Computed values

- polar orthorhombic (Pca21) HfO₂ with Y on 6.25% of the cation sites and compensating vacancies on 1.56% of the O sites, (001) film at -3% biaxial strain, one quasi-random Hf30Y2O63 cell, single domain, axis 1 the long one and 3 along the polarization as counted from fluorite: GGA-PBEsol (remark: not checked against measurements; functionals disagree widely) piezoelectric constant d33,f of a clamped film (along its normal) -1.16 pm/V
- Pca2₁ ZrO₂ with 6.25% Ge on the cation sites, (111) film at +1% biaxial strain, one quasi-random Zr30Ge2O64 cell, single domain, axis 1 the long one and 3 along the polarization as counted from fluorite: LDA (remark: not checked against measurements) piezoelectric constant d33,f of a clamped film (along its normal) -1.04 pm/V
- polar orthorhombic (Pca21) ZrO2 with Sc on 6.25% of the cation sites and compensating vacancies on 1.56% of the O sites, (001) film at 0% biaxial strain, one quasi-random Zr30Sc2O63 cell, single domain, axis 1 the long one and 3 along the polarization as counted from fluorite: LDA (remark: not checked against measurements) piezoelectric constant d33,f of a clamped film (along its normal) -4.14 pm/V
- Pca2₁ HfO₂ with 6.25% Ce on the cation sites, (001) film at -3% biaxial strain, one quasi-random Hf30Ce2O64 cell, single domain, axis 1 the long one and 3 along the polarization as counted from fluorite: LDA (remark: not checked against measurements; functionals disagree widely) piezoelectric constant d33,f of a clamped film (along its normal) -1.65 pm/V
- wurtzite Al0.67Sc0.33N with Mg on 8.33% of the cation sites and Ti on 8.33% of the cation sites, stress-free, one quasi-random Al24Sc16Ti4Mg4N48 cell, single domain: r²SCAN (remark: the same calculation in r2SCAN+rVV10 missed its lab check; functionals disagree widely) piezoelectric constant d33,f of a clamped film (along c) 19.96 pm/V
- polar orthorhombic Hf₀.₅Zr₀.₅O₂ (space group Pca2₁), (011) film at +1% biaxial strain, one quasi-random Hf16Zr16O64 cell, single domain, axis 1 the long one and 3 along the polarization as counted from fluorite: GGA-PBEsol (remark: not checked against measurements) piezoelectric constant d33,f of a clamped film (along its normal) -2.30 pm/V
- polar orthorhombic (Pca21) Hf0.5Zr0.5O2 with Ge on 6.25% of the cation sites, (001) film at -2% biaxial strain, one quasi-random Hf15Zr15Ge2O64 cell, single domain, axis 1 the long one and 3 along the polarization as counted from fluorite: LDA (remark: not checked against measurements) piezoelectric constant d33,f of a clamped film (along its normal) -2.98 pm/V
- wurtzite ZnO, (0001) film at -1% biaxial strain, single domain: r²SCAN (remark: not checked against measurements; may be wrong, to judge by measurements) piezoelectric constant d33,f of a clamped film (along its normal) 4.74 pm/V
- wurtzite GaN with In on 8.33% of the cation sites, (0001) film at +1% biaxial strain, one quasi-random Ga44In4N48 cell, single domain: LDA (remark: the same calculation in r2SCAN+rVV10 missed its lab check) piezoelectric constant d33,f of a clamped film (along its normal) 2.65 pm/V
- ferroelectric Pca21-phase HfO₂ with uncompensated V_O (1.56% of O sites), (111) film at +2% biaxial strain, Hf32O63 cell, single domain, axis 1 the long one and 3 along the polarization as counted from fluorite: r²SCAN+rVV10 (remark: not checked against measurements) piezoelectric constant d33,f of a clamped film (along its normal) -0.85 pm/V
- Pca2₁ HfO₂ with La on 6.25% and Ta on 6.25% of the cation sites, (001) film at +2% biaxial strain, one quasi-random Hf28La2Ta2O64 cell, single domain, axis 1 the long one and 3 along the polarization as counted from fluorite: LDA (remark: not checked against measurements) piezoelectric constant d33,f of a clamped film (along its normal) -6.53 pm/V
- Pca2₁ ZrO₂ with 6.25% Ti on the cation sites, (111) film at -3% biaxial strain, one quasi-random Zr30Ti2O64 cell, single domain, axis 1 the long one and 3 along the polarization as counted from fluorite: GGA-PBEsol (remark: not checked against measurements) piezoelectric constant d33,f of a clamped film (along its normal) -3.84 pm/V
- polar orthorhombic HfO₂ (space group Pca2₁), (001) film at -3% biaxial strain, single domain, axis 1 the long one and 3 along the polarization as counted from fluorite: GGA-PBEsol (remark: not checked against measurements) piezoelectric constant d33,f of a clamped film (along its normal) -0.98 pm/V
- wurtzite ZnO with 8.33% Ca on the cation sublattice, (0001) film at +2% biaxial strain, one quasi-random Zn44Ca4O48 cell, single domain: r²SCAN+rVV10 (remark: this method missed its lab check) piezoelectric constant d33,f of a clamped film (along its normal) 12.07 pm/V
- wurtzite ZnO with 8.33% Be on the cation sublattice, (0001) film at -2% biaxial strain, one quasi-random Zn44Be4O48 cell, single domain: GGA-PBEsol (remark: the same calculation in r2SCAN+rVV10 missed its lab check) piezoelectric constant d33,f of a clamped film (along its normal) 3.68 pm/V
- wurtzite AlN with Ca on 16.7% of the cation sites and Ti on 16.7% of the cation sites, (0001) film at -1% biaxial strain, one quasi-random Al32Ca8Ti8N48 cell, single domain: r²SCAN+rVV10 (remark: this method missed its lab check) piezoelectric constant d33,f of a clamped film (along its normal) 4.97 pm/V